ZrSe₂ (space group R3̄m), 2D sheet, 3-layer slab by r²SCAN+D3(BJ) -> harmonic mean of the directional hole effective masses 0.203 m₀
InSbTe₃ (space group Pnma), 2D sheet, 4-layer slab by r²SCAN+D3(BJ) -> harmonic mean of the directional hole effective masses 0.415 m₀
NbK₃O₂SeS (space group Cm) by rMS-RPBEl -> harmonic mean of the directional hole effective masses 2.789 m₀
NaAlSe2 (space group I-42d) by DFT-PBEsol -> harmonic mean of the directional hole effective masses 0.547 m₀, Voigt–Reuss–Hill shear modulus 9.30 GPa, modulus of elasticity (Hill average) 25.25 GPa, C11 67.17 GPa, C12 24.90 GPa, C13 26.45 GPa